DD-r²SCAN gives a V(Ga)-Ca(Ga) pair in monoclinic gallium sesquioxide (on the Ga site with 4 O neighbours at a mean 1.84 Å and the Ga site with 6 O neighbours at a mean 2.00 Å, net spin 0 μB at charge -2 and 1 μB at charge -3, in a metastable form at charge -2) (remark: one charge is never the lowest (negative U); may be a broken-symmetry spin state; the pair isn't bound at some charges; an unsure charge correction) a total mass-weighted distortion ΔQ (-2/-3) of 2.55 amu^½ Å and a peak atomic displacement for the -2/-3 charge-state pair of 0.15 Å.
r²SCAN+rVV10 on rev-vdW-DF2 geometries predicts that an ordered monolayer of the amine C10H6F17N (R-NH2 → RNH2*, R = 1H,1H,2H,2H-perfluorodecyl) on unfunctionalized AlN(10-10) (2.16 molecules per nm², 1 per cell) (remark: not checked against measurements; protons moved, so the layer isn't quite the equation's product) has an energy of reaction per attached molecule starting from the unfunctionalised substrate and the gas (negative if downhill) of -3.72 eV.
PBE0-D4//rev-vdW-DF2 predicts that the sublimation 1/2 Mg2(C9H21Si2)4(s) → MgC18H42Si4(g) (C9H21Si2 has SMILES C[Si](C)(C)C=C[CH-][Si](C)(C)C) (molecular crystal, space group P21, 2 formula units per primitive cell) (remark: the same calculation in rev-vdW-DF2 missed its lab check on differences between like compounds) has a sublimation energy at 0 K without ZPE of 151.6 kJ mol⁻¹ and an approximate solid-to-gas enthalpy change at 298 K (static energy change − 2RT) of 146.6 kJ mol⁻¹.
rev-vdW-DF2 gives a bilayer of MoSiGeN4 (N-Si-N-Mo-N-Ge-N from the bottom) on MoSiGeN4 (N-Ge-N-Mo-N-Si-N from the bottom) sliding from AbBcBbA BcCaCcB to AbBcBbA CaAbAaC stacking (sites lettered from the bottom, anions in capitals) (remark: the same calculation in r2SCAN+rVV10 missed its lab check) a shear domain wall width (Frenkel-Kontorova model) of 6.69 nm.
r²SCAN+rVV10 gives cubic rocksalt (B1) AlN with beryllium and zirconium substituting 12.5% and 12.5% of the cations, respectively (stress-free, one quasi-random Al36Be6Zr6N48 cell) a volume per cation site of 17.65 Å3.
LAK on r²SCAN geometries gives an O atom (bonded to 2 Ga and 1 Zn; 3.36 Å from the defect) (the higher in coupling of 2 such) at an O vacancy with two H 3.4 and 5.8 Å away (charge +2; as one H on metal and a hydroxyl; the missing O was bonded to 2 Ga and 1 Zn; the metals nearest to the vacant site are Ga at 1.7 Å, Ga at 2.0 Å, Zn at 2.2 Å, Ga at 3.3 Å and Zn at 3.4 Å) in amorphous gallium zinc oxide with an atomic Ga:Zn ratio of 2:1 (remark: such values missed their lab check; a learned potential made the glass; includes a lasting rearrangement of the glass) an electric quadrupole coupling constant C_Q of the O-17 nucleus of 5.70 MHz.
ωB97M-V/SMD//B3LYP-D4 predicts that the aqueous cleavage of the Si-O bond of Si(OH)3-OSi(OH)2F (a cluster model of SiO2) by H3PO4 (3 further explicit waters, etchant at 1 mol/L, associative path) (remark: this method missed its lab check) has an electronic energy of the reactant complex relative to the isolated reactants of -71.8 kJ mol⁻¹, a TS1 electronic energy relative to infinitely separated reactants (Si-O bond forming, 2 H transfers) of -20.5 kJ mol⁻¹, an E_el(INT1, adduct) − E_el(separated reactants) of -47.3 kJ mol⁻¹, a TS2 electronic energy (H transfer, vs. free reactants) of -25.4 kJ mol⁻¹, a ΔE_elec of INT2 (adduct) vs. separated reactants of -33.2 kJ mol⁻¹ and a ΔE‡_elec (separated reactants → TS3, Si–O bond rupture with H transfer) of -4.2 kJ mol⁻¹.
ωB97X-D3(BJ) gives gaseous VEt3(OH)⁻ (triplet, anion of: triethyl(hydroxo)vanadium) a Hirshfeld charge q(V) of 0.33 e, a net charge on each ethyl moiety from Hirshfeld population analysis of -0.34 e, a Hirshfeld partial charge of the OH fragment of -0.32 e, a Hirshfeld N_α − N_β for the V atom of 1.88, a Hirshfeld spin population on each ethyl ligand of 0.02 and an OH ligand Hirshfeld spin population of 0.04.
r²SCAN on HSE06 geometries gives C on O's site next to Ti on In's site in bixbyite In2O3 (space group Ia-3) (charge +2, spin 1/2, on the In site with 6 O at a mean 2.19 Å, about C1 symmetry, nucleus: O with 4 In at 2.11 to 2.25 Å, 3.45 Å from the atom with the most spin) a nuclear quadrupole coupling constant of ¹⁷O of 1.72 MHz and a spin-up minus spin-down electron count in the atom's Voronoi cell of 0.025 electrons.
r2SCAN predicts that an O atom (neighbours Zn at 1.92 Å (which has 4 O), Zn at 1.97 Å (4 O), In at 2.19 Å (5 O), In at 2.20 Å (6 O); 2.67 Å from the defect) at an O vacancy holding one H (charge +1; as H on metal; the missing O was bonded to 2 In and 2 Zn; nearest metals Zn at 2.0 Å, In at 2.1 Å, In at 2.4 Å, Zn at 2.5 Å and Zn at 3.5 Å) in a-InGaZnO (In:Ga:Zn = 2:1:3) (remark: not checked against measurements; a learned potential made the glass; without the cell's charged background, about 0.2 eV higher per unit of positive charge; with the core hole its sign may differ) has an initial-state O 1s core-level shift (CLS) from the mean O binding energy in the defect-free film of 0.62 eV and a defect-induced initial-state shift in the O 1s binding energy of the same atom of 0.55 eV.
rev-vdW-DF2 predicts that SiCl4 at Ni-terminated Ni2Si(100) (δ phase, b < a < c axis convention) precovered by 15.3 Si per nm² (1.05 nm² cell) (remark: this method missed its lab check on clean surfaces) has an E_ad (negative = bound) of -0.47 eV.
r²SCAN+rVV10//rev-vdW-DF2 predicts that the step in which adsorbed CH2CHCH2O and adsorbed O react to give adsorbed CH2CHCHO and adsorbed OH on Ni(111) (remark: not checked against measurements) has a reaction energy at infinite separation of the adsorbed species of -0.25 eV.